First-principles data

| Crystal | Symmetry | System | Theory | Remark | Total magnetic moment per atom [Bohr magnetons per atom] |
|---|---|---|---|---|---|
| Sc-Ta-Fe-Pt compound ScTaFe3Pt3 | P-4m2, tetragonal | +2% biaxial strain parallel to (001) | rSCAN | - | 0.7 |
| cadmium manganese chloride CdMnCl4 | - | two-dimensional crystal, +1.2% in-plane biaxial strain | PW91 | - | 0.8 |
| sodium lithium iron oxide Na2Li3Fe5O10 | P-1, triclinic | - | PBE+U | - | 0.2 |
| V4HfS5Se5 | P3m1, trigonal | under 1 GPa pressure | vdW-DF-cx | - | 0.2 |
| VSe2 | - | sheet | DFT-PBE | doubtful | 0.2 |
| L11 CuNi | R-3m, rhombohedral | -1.2% biaxial strain parallel to (0001) | DFT-r2SCAN | doubtful | 0.1 |
| chromium tungsten antimonide CrWSb2 | P-3m1, trigonal | - | DFT-r2SCAN | - | 1.1 |
| Mn2P2O7 | P21/c, monoclinic | +1.6% biaxial strain parallel to (001) | DFT-PBEsol | not the ground state | 0.9 |
| MgCu3O4 | P3m1 | - | RPBE | doubtful | 0.1 |
| CdMnS2 | R3m | - | DFT-PBEsol | not the ground state | 1.2 |
| molybdenum chromium antimonide MoCrSb4 | P2, monoclinic | -3% biaxial strain in (010), no Poisson relaxation | DFT-PBE | - | 0.0 |
| Mn-Ru-Co-Ni compound MnRuCo2Ni4 | Pmm2, orthorhombic | - | DFT-PBEsol | doubtful | 0.8 |